Relaxed structures from a DFT study of randomly placed Br atoms on Ru sites in Ru (P63/mmc); 6.2 per 100 lattice sites

They can include metastable forms, forms that only their symmetry keeps from distorting, and reference structures, such as a clean host or a free molecule. Many lattices were held, and may come from another functional. Learned potentials proposed many of the starting structures, and made any amorphous part.

A periodic cell (12 Br and 180 Ru atoms), relaxed in PBEsol with the lattice free:
192
Lattice="5.4156 -9.3741 -8.57 10.811 0.0002 8.557 -5.4049 -9.3551 8.556" pbc="T T T"
Ru 5.452 -10.872 -5.357
Ru 4.059 -8.593 -5.405
Ru 6.758 -8.605 -5.395
Ru 9.477 -10.204 -3.263
Ru 3.995 -10.144 -3.279
Ru 6.851 -10.114 -3.286
Ru 5.414 -7.853 -3.312
Ru 2.736 -7.772 -3.301
Ru 8.068 -7.772 -3.276
Ru 3.987 -5.515 -3.316
Ru 2.686 -12.494 -3.157
Ru 5.444 -12.534 -3.209
Br 2.512 -15.703 -1.257
Br 5.468 -10.718 -1.288
Br 9.482 -8.569 -1.261
Br 5.346 -6.077 -1.27
Br 1.194 -8.747 -1.158
Ru 6.854 -13.352 -1.145
Ru 4.023 -13.268 -1.118
Ru 1.323 -13.205 -1.074
Ru 8.14 -11.008 -1.083
Ru 10.861 -11.017 -1.111
Ru 4.036 -8.565 -1.069
Ru 12.239 -8.593 -1.088
Ru 6.725 -8.534 -1.05
Ru 2.749 -6.239 -1.05
Ru 8.155 -6.214 -1.076
Ru 1.385 -3.85 -1.067
Ru 2.715 -10.982 -1.035
Ru 3.963 -3.865 -1.001
Ru 0.027 -17.162 1.041
Br 5.43 -12.694 1.029
Ru 14.869 -10.167 1.041
Ru 12.236 -10.143 1.015
Ru 0.046 -3.104 1.028
Ru 5.393 -3.122 1.009
Ru 2.725 -17.196 1.117
Ru 4.059 -14.904 1.077
Ru 6.832 -14.899 1.066
Ru 1.351 -14.815 1.092
Ru 10.831 -12.583 1.05
Ru 0.007 -12.499 1.102
Ru 2.64 -12.482 1.064
Ru 8.157 -12.547 1.063
Ru 1.36 -10.16 1.149
Ru 6.73 -10.099 1.106
Ru 2.744 -7.792 1.149
Ru 13.525 -7.814 1.055
Ru 8.017 -7.738 1.117
Ru 10.874 -7.733 1.084
Ru 1.372 -5.472 1.143
Ru 6.821 -5.463 1.096
Ru 9.469 -5.49 1.078
Ru 2.696 -3.113 1.087
Ru 1.348 -0.774 1.065
Ru 3.989 -10.06 1.154
Ru 5.384 -7.856 1.156
Ru -0.022 -7.834 1.181
Ru 4.052 -5.456 1.153
Br 9.474 -10.132 1.331
Ru -1.377 -13.277 3.137
Br -1.362 -3.733 3.06
Ru 4.077 -17.958 3.213
Ru 0.008 -15.599 3.185
Ru 2.73 -15.617 3.153
Ru 5.412 -15.597 3.192
Ru 8.121 -15.616 3.219
Ru 1.369 -13.277 3.163
Ru 4.045 -13.279 3.233
Ru 9.481 -13.274 3.197
Ru 12.103 -13.286 3.19
Ru 10.857 -10.962 3.217
Ru -0.007 -10.921 3.188
Ru 2.702 -10.941 3.227
Ru 13.482 -10.881 3.183
Ru -1.355 -8.59 3.213
Ru 1.347 -8.575 3.22
Ru 12.173 -8.612 3.186
Ru 9.446 -8.513 3.231
Ru 0.024 -6.298 3.225
Ru 5.389 -6.294 3.208
Ru 8.141 -6.274 3.229
Ru 13.513 -6.256 3.154
Ru 2.711 -6.247 3.239
Ru 10.819 -6.24 3.222
Ru 1.428 -3.911 3.22
Ru 3.974 -3.911 3.227
Ru 9.557 -3.9 3.197
Ru 2.704 -1.563 3.184
Ru 5.385 -1.508 3.204
Ru 6.797 -13.282 3.264
Ru 8.049 -10.972 3.256
Ru 5.401 -10.897 3.274
Ru 4.062 -8.569 3.275
Ru 6.761 -8.589 3.252
Br 6.679 -3.798 3.325
Ru 8.122 -17.174 5.332
Ru 5.464 -17.149 5.297
Ru 1.442 -14.882 5.257
Ru 6.776 -14.836 5.34
Ru 9.463 -14.834 5.332
Ru 12.131 -14.801 5.279
Ru -2.748 -12.476 5.319
Ru 2.779 -12.499 5.325
Ru 5.408 -12.496 5.323
Ru 10.802 -12.5 5.348
Ru 12.169 -10.184 5.289
Ru -1.395 -10.09 5.336
Ru 1.389 -10.078 5.34
Ru 9.467 -10.145 5.321
Ru -2.696 -7.88 5.294
Ru 2.692 -7.815 5.349
Ru 10.795 -7.811 5.259
Ru 1.343 -5.478 5.321
Ru 9.423 -5.451 5.297
Ru 12.214 -5.463 5.28
Ru 10.834 -3.14 5.348
Ru 6.769 -0.781 5.338
Ru 4.075 -14.834 5.35
Ru 8.124 -12.496 5.354
Ru 4.056 -10.143 5.371
Ru 6.768 -10.143 5.359
Ru -0.002 -7.808 5.376
Ru 5.417 -7.802 5.359
Ru 8.118 -7.802 5.363
Ru -1.31 -5.478 5.351
Ru 4.075 -5.471 5.362
Ru 6.767 -5.503 5.4
Ru 2.709 -3.122 5.355
Ru 5.375 -3.117 5.367
Ru 8.157 -3.098 5.385
Br 0.11 -12.395 5.45
Ru 2.655 -10.963 7.425
Ru 5.46 -10.965 7.442
Ru 9.456 -17.946 7.464
Ru 8.124 -15.616 7.466
Ru 10.742 -15.606 7.485
Ru 5.436 -15.524 7.468
Ru 6.77 -13.285 7.463
Ru 9.471 -13.275 7.477
Ru 4.071 -13.248 7.508
Ru 10.785 -11.004 7.493
Ru -2.705 -10.928 7.473
Ru -0.005 -10.876 7.521
Ru 8.123 -10.915 7.48
Ru -4.083 -8.628 7.482
Ru -1.308 -8.626 7.505
Ru 1.368 -8.585 7.498
Ru 6.76 -8.592 7.501
Ru 9.376 -8.623 7.478
Ru 4.057 -8.523 7.458
Ru 2.683 -6.251 7.47
Ru 5.426 -6.251 7.486
Ru 8.035 -6.267 7.511
Ru 0.065 -6.239 7.491
Br 10.822 -5.966 7.508
Ru 4.063 -3.896 7.496
Ru 6.761 -3.903 7.454
Ru 9.425 -3.831 7.496
Ru 8.126 -1.559 7.47
Ru 10.83 -1.536 7.48
Ru 1.457 -13.235 7.571
Br 4.149 -10.081 9.409
Ru 6.763 -14.819 9.621
Ru 9.463 -14.833 9.605
Ru 5.465 -12.553 9.62
Ru 2.745 -12.509 9.639
Ru 8.114 -12.479 9.606
Ru 6.829 -10.158 9.645
Ru 9.45 -10.152 9.624
Ru -1.336 -10.14 9.636
Ru 0.001 -7.793 9.628
Ru 5.445 -7.753 9.644
Ru 8.123 -7.815 9.629
Ru 2.664 -7.744 9.64
Ru 4.053 -5.481 9.619
Ru 6.756 -5.46 9.65
Ru 9.431 -5.495 9.632
Ru 8.052 -3.088 9.581
Ru 1.294 -10.143 9.657
Ru 6.763 -13.25 11.744
Ru 6.753 -8.581 11.748
Ru 2.726 -10.857 11.787
Ru 5.422 -10.946 11.808
Ru 8.133 -10.937 11.773
Ru 1.37 -8.584 11.763
Ru 4.053 -8.57 11.819
Ru 8.072 -6.302 11.79
Ru 5.397 -6.249 11.767
Ru 4.065 -10.134 13.885
Ru 6.757 -10.142 13.887
Ru 5.416 -7.787 13.91

A periodic cell (12 Br and 180 Ru atoms), relaxed in PBEsol with the lattice free:
192
Lattice="-8.1056 9.3961 -4.2895 -2.7025 4.6827 12.8362 10.8083 9.3923 -0.0101" pbc="T T T"
Ru -6.735 8.653 -3.296
Ru 2.637 15.692 -3.278
Ru 1.328 17.992 -3.273
Ru -5.393 10.983 -3.234
Ru -2.705 10.983 -3.25
Ru -4.057 13.303 -3.218
Ru -1.353 13.319 -3.247
Ru -0.002 15.65 -3.224
Br 4.167 10.238 -1.399
Ru -5.336 7.956 -1.168
Ru -1.257 5.499 -1.084
Ru 1.366 5.487 -1.066
Ru 2.717 7.693 -1.061
Ru -0.03 7.756 -1.098
Ru -2.696 7.931 -1.104
Ru -6.708 10.243 -1.105
Ru -4.031 10.205 -1.103
Ru -1.401 10.174 -1.111
Ru 8.149 12.426 -1.07
Ru -5.41 12.52 -1.106
Ru -2.704 12.532 -1.072
Ru -0.064 12.607 -1.096
Ru 2.608 12.554 -1.051
Ru 3.992 14.704 -1.15
Ru 1.32 14.778 -1.103
Ru -1.364 14.86 -1.086
Ru -0.084 17.195 -1.085
Br 2.552 17.291 -1.076
Br -3.743 5.273 -0.971
Ru 6.808 10.088 -1.013
Ru 5.338 12.362 -0.995
Br 1.201 10.078 -0.827
Br 5.033 15.886 0.816
Ru -1.336 8.608 1.04
Ru -8.106 10.915 1.019
Ru -2.726 10.936 0.998
Ru -6.713 13.337 1.003
Ru -4.067 13.327 0.996
Ru -1.372 13.325 1.014
Ru 1.335 13.291 1.05
Ru 0.001 15.648 1.045
Ru 0.004 1.565 1.08
Ru -1.363 3.916 1.069
Ru 1.346 3.907 1.067
Ru 0.005 6.244 1.087
Ru 2.706 6.237 1.079
Ru 5.396 6.237 1.101
Ru -2.588 6.315 1.06
Ru 1.37 8.527 1.126
Ru 4.04 8.559 1.134
Ru 6.732 8.569 1.068
Ru -6.767 8.742 1.095
Ru -4.006 8.664 1.053
Ru 5.41 10.88 1.149
Ru 8.118 10.926 1.056
Ru -5.403 10.991 1.07
Ru -0.071 10.996 1.128
Ru 6.748 13.138 1.057
Ru 4.009 13.184 1.077
Ru -2.723 15.635 1.066
Ru 2.597 15.598 1.094
Ru -1.364 17.99 1.057
Ru 1.312 18.021 1.12
Ru 2.724 10.955 1.167
Br -3.928 5.33 2.99
Br -8.008 12.574 2.996
Ru 0.045 12.569 3.149
Ru -0.008 3.132 3.21
Ru -1.287 5.477 3.219
Ru 1.339 5.475 3.197
Ru 4.046 5.472 3.203
Ru -0.025 7.81 3.234
Ru 2.703 7.791 3.222
Ru 5.403 7.807 3.226
Ru -2.688 7.897 3.208
Ru -6.731 10.135 3.237
Ru -4.097 10.147 3.202
Ru -1.352 10.05 3.152
Ru 1.356 10.135 3.174
Ru 4.054 10.147 3.222
Ru 6.776 10.131 3.234
Ru 9.421 10.226 3.195
Ru 5.378 12.368 3.184
Ru 8.144 12.425 3.204
Ru -5.372 12.541 3.198
Ru 2.634 12.487 3.199
Ru -4.09 14.914 3.191
Ru 1.344 14.858 3.211
Ru 3.984 14.911 3.216
Ru -1.341 14.951 3.183
Ru -2.717 17.217 3.212
Ru -0.014 17.21 3.189
Ru 2.706 17.228 3.17
Ru 1.293 19.519 3.226
Ru -5.432 7.939 3.257
Br -2.462 12.368 3.404
Br 4.244 13.409 5.149
Ru -1.424 3.942 5.309
Ru 2.69 6.254 5.334
Ru -5.401 10.998 5.331
Ru -2.71 15.638 5.328
Ru -0.019 15.657 5.328
Ru 2.61 15.721 5.317
Ru -4.066 18.002 5.341
Ru -1.369 17.995 5.339
Ru 1.354 18.004 5.346
Ru 4.037 18.033 5.339
Ru -0.011 20.371 5.332
Ru 0.005 6.246 5.375
Ru -2.691 6.306 5.397
Ru 1.385 8.518 5.352
Ru -4.053 8.625 5.354
Ru -1.373 8.572 5.363
Ru 4.047 8.589 5.362
Ru 5.434 10.841 5.38
Ru -2.765 10.916 5.416
Ru 2.759 10.892 5.376
Ru 8.113 10.947 5.374
Ru -8.116 10.963 5.361
Br 0.255 10.988 5.392
Ru -9.495 13.323 5.38
Ru -6.737 13.326 5.401
Ru -4.08 13.331 5.399
Ru 6.816 13.271 5.397
Ru -1.359 13.426 5.406
Ru 1.313 13.362 5.373
Ru -5.408 15.665 5.352
Ru 5.445 15.779 5.376
Ru 4.01 14.781 7.334
Ru -5.411 7.906 7.448
Ru -8.104 12.541 7.432
Ru 6.762 14.831 7.423
Ru -2.727 17.215 7.443
Ru -0.037 17.208 7.412
Ru 2.737 17.193 7.4
Ru 1.338 19.596 7.417
Ru -1.383 5.535 7.51
Ru 1.377 5.546 7.512
Ru -2.703 7.803 7.508
Ru -0.015 7.831 7.492
Ru 2.706 7.785 7.52
Ru 6.758 10.144 7.514
Ru -6.769 10.204 7.489
Ru -4.065 10.185 7.49
Ru -1.379 10.151 7.544
Ru 4.049 10.169 7.492
Ru -5.398 12.535 7.482
Ru -2.695 12.528 7.47
Ru -0.029 12.528 7.542
Ru 2.664 12.469 7.521
Ru 8.039 12.507 7.517
Ru -6.756 14.895 7.47
Ru -4.06 14.88 7.475
Ru -1.372 14.882 7.495
Ru 1.361 14.867 7.484
Ru -5.408 17.215 7.489
Ru -1.353 19.537 7.474
Ru 0.003 21.904 7.489
Ru 1.372 10.12 7.561
Ru 5.435 12.479 7.555
Ru 2.867 15.558 9.503
Ru -0.035 15.666 9.507
Br 5.51 15.835 9.452
Br 1.526 18.184 9.518
Ru -0.021 6.245 9.633
Ru 1.35 8.582 9.645
Ru -4.019 8.687 9.614
Ru -0.005 10.935 9.605
Ru 2.711 10.938 9.639
Ru 5.404 10.919 9.649
Ru -5.39 11.006 9.557
Ru -2.697 10.95 9.606
Ru -8.069 11.107 9.557
Ru 1.346 13.24 9.598
Ru 4.023 13.21 9.602
Ru -6.749 13.332 9.582
Ru -4.028 13.32 9.603
Ru -1.341 13.32 9.597
Ru -2.723 15.676 9.559
Ru -1.427 17.969 9.58
Ru 4.007 18.08 9.612
Ru -2.651 6.25 9.664
Ru -1.352 8.596 9.651
Ru 6.756 13.237 9.652
Ru -1.343 5.491 11.78
Ru -2.707 7.803 11.784
Ru 0 7.811 11.758
Ru 1.338 10.152 11.765
Ru 4.035 10.167 11.753
Ru 2.724 12.421 11.789
Ru 5.399 12.489 11.756
Ru 6.755 14.821 11.81

A periodic cell (12 Br and 180 Ru atoms), relaxed in PBEsol with the lattice free:
192
Lattice="1.3513 -2.3376 12.86 -12.174 -7.0304 -0.0019 6.7493 -11.6941 -4.287" pbc="T T T"
Ru 1.262 -14.886 -3.271
Ru -1.363 -14.828 -3.251
Br 2.636 -12.357 -3.305
Ru -5.408 -17.178 -3.223
Ru -2.72 -17.177 -3.247
Ru -4.07 -14.827 -3.209
Ru -0.072 -12.473 -3.195
Ru 5.457 -12.478 -3.219
Ru 4.098 -10.087 -3.208
Ru -2.665 -15.624 -1.179
Ru -4.071 -13.217 -1.175
Ru -4.062 -17.937 -1.083
Ru -5.436 -15.612 -1.113
Ru -0.093 -15.598 -1.076
Ru -6.716 -13.29 -1.11
Ru -1.413 -13.29 -1.138
Ru -8.13 -10.887 -1.149
Ru -5.428 -10.926 -1.084
Ru -2.704 -10.92 -1.086
Ru 0.014 -10.906 -1.128
Ru 5.398 -10.922 -1.099
Ru -6.766 -8.578 -1.082
Ru -4.073 -8.581 -1.106
Ru -1.367 -8.56 -1.111
Ru 1.342 -8.583 -1.089
Ru 4.045 -8.56 -1.072
Ru -2.723 -6.257 -1.099
Ru 2.67 -6.262 -1.105
Ru -0.001 -6.245 -1.121
Ru 1.378 -3.903 -1.081
Ru 1.245 -13.21 -0.969
Ru 4.104 -13.171 -1.032
Ru 2.696 -10.918 -1.013
Ru -2.657 -3.164 0.939
Ru -2.71 -17.206 1.021
Br -4.077 -15.067 1.002
Br -7.951 -12.475 1.037
Ru -2.785 -12.486 0.983
Ru -9.5 -10.096 1.041
Ru -4.083 -10.125 0.996
Ru -1.372 -10.059 0.954
Ru -5.438 -7.803 1.04
Ru -2.714 -7.825 1.033
Ru -0.007 -7.81 1.016
Ru -4.069 -5.498 0.998
Ru -1.372 -5.494 0.957
Ru 1.283 -5.455 1.017
Ru 0.022 -3.107 0.997
Ru -5.473 -17.22 1.07
Ru -6.846 -14.865 1.057
Ru -1.355 -14.883 1.091
Ru 1.317 -14.878 1.107
Ru 2.76 -12.49 1.079
Ru 5.382 -12.487 1.079
Ru -5.351 -12.438 1.069
Ru -6.731 -10.092 1.053
Ru 1.38 -10.081 1.059
Ru 4.04 -10.136 1.074
Ru 2.667 -7.877 1.059
Ru -10.82 -7.817 1.062
Ru -8.117 -7.827 1.055
Ru -6.77 -5.458 1.063
Br -0.274 -12.398 1.308
Br -4.072 -3.602 3.037
Ru -1.367 -8.504 3.146
Ru -2.748 -6.33 3.139
Ru 0.035 -6.268 3.062
Ru -4.073 -17.969 3.164
Ru 2.671 -15.616 3.233
Ru -5.416 -15.534 3.189
Ru 0.022 -15.495 3.227
Ru 6.756 -13.239 3.248
Ru -5.513 -10.929 3.207
Ru 2.673 -10.919 3.204
Ru 5.362 -10.946 3.17
Ru -9.476 -8.59 3.203
Ru -6.747 -8.577 3.203
Ru 1.344 -8.569 3.158
Ru 4.061 -8.566 3.218
Ru -4.105 -8.498 3.182
Ru -8.132 -6.262 3.204
Ru -5.457 -6.292 3.182
Ru 2.648 -6.26 3.249
Ru 1.465 -3.937 3.188
Br -1.048 -3.723 3.186
Ru 0.048 -1.461 3.219
Br -1.238 -18.038 3.316
Ru -2.711 -15.566 3.304
Ru -6.736 -13.275 3.271
Ru -4.065 -13.268 3.288
Ru -1.378 -13.349 3.304
Ru 1.386 -13.286 3.297
Ru 4.042 -13.233 3.262
Ru -8.122 -10.862 3.251
Ru 0.074 -10.865 3.278
Br -2.869 -10.81 3.318
Br -5.454 -17.274 5.165
Ru -6.817 -14.803 5.339
Ru -8.157 -12.486 5.279
Ru -5.39 -12.469 5.338
Ru -8.135 -7.838 5.29
Ru -6.751 -5.457 5.282
Ru -4.029 -19.55 5.367
Ru -2.679 -17.133 5.429
Ru 0.007 -17.139 5.411
Ru -4.039 -14.768 5.39
Ru -1.364 -14.839 5.401
Ru 1.344 -14.824 5.393
Ru 4.041 -14.813 5.388
Ru -0.01 -12.475 5.367
Ru 2.703 -12.461 5.375
Ru 5.376 -12.539 5.368
Ru -9.478 -10.166 5.354
Ru -6.775 -10.155 5.371
Ru -1.361 -10.176 5.397
Ru 1.394 -10.215 5.379
Ru -4.105 -10.103 5.41
Ru 3.978 -10.131 5.355
Ru -2.817 -7.87 5.351
Ru -10.825 -7.81 5.369
Ru -5.432 -7.802 5.379
Ru 2.793 -7.783 5.376
Br -1.673 -5.565 5.388
Ru -4.188 -5.464 5.406
Ru 1.384 -5.425 5.36
Ru 0.065 -3.058 5.41
Ru -2.696 -12.512 5.452
Br 0.191 -7.921 5.466
Ru -2.752 -3.042 5.512
Ru -1.357 -17.953 7.493
Ru -5.365 -15.651 7.538
Ru -2.715 -15.615 7.514
Ru 0.002 -15.595 7.509
Ru 2.662 -15.624 7.455
Ru -3.983 -13.269 7.532
Ru -1.355 -13.254 7.531
Ru 1.352 -13.264 7.509
Ru 4.053 -13.234 7.481
Ru 6.753 -13.25 7.514
Ru -8.143 -10.869 7.499
Ru -2.711 -10.918 7.511
Ru -0.012 -10.913 7.498
Ru 2.711 -10.917 7.504
Ru -5.402 -10.844 7.508
Ru -9.516 -8.66 7.497
Ru -6.752 -8.636 7.51
Ru -4.072 -8.587 7.531
Ru 4.03 -8.646 7.505
Ru -5.364 -6.237 7.536
Ru 2.634 -6.241 7.507
Ru 1.367 -3.901 7.496
Ru -4.047 -17.943 7.572
Br -6.665 -13.251 7.637
Ru 5.384 -10.918 7.561
Ru -1.396 -8.588 7.567
Ru 1.377 -8.592 7.562
Ru -2.734 -6.256 7.588
Ru 0.055 -6.192 7.631
Ru -1.336 -3.875 7.565
Ru -5.434 -17.173 9.631
Ru -4.079 -14.82 9.627
Ru -1.347 -14.816 9.615
Ru -0.009 -12.469 9.618
Ru 2.65 -12.43 9.643
Ru -6.766 -10.155 9.649
Ru 1.355 -10.154 9.648
Ru -1.363 -10.144 9.646
Ru 4.043 -10.147 9.646
Ru -0.017 -7.811 9.646
Ru 2.718 -7.787 9.64
Ru -1.359 -5.46 9.635
Ru -6.78 -14.879 9.713
Ru -8.162 -12.469 9.669
Ru -5.372 -12.456 9.667
Ru -2.706 -12.484 9.653
Ru -9.476 -10.134 9.662
Ru -4.065 -10.136 9.651
Ru -8.124 -7.853 9.716
Ru -5.428 -7.812 9.658
Ru -2.721 -7.812 9.661
Ru -4.064 -5.472 9.658
Ru 1.364 -5.461 9.669
Ru 0.016 -3.113 9.653
Ru -1.307 -3.915 11.722
Ru -8.115 -10.922 11.779
Ru -9.475 -8.592 11.808
Ru -6.762 -8.606 11.808
Ru -4.073 -8.584 11.776
Ru -5.413 -6.257 11.784
Ru 0.01 -6.253 11.752
Ru -2.705 -6.243 11.786
Ru 1.359 -3.89 11.762
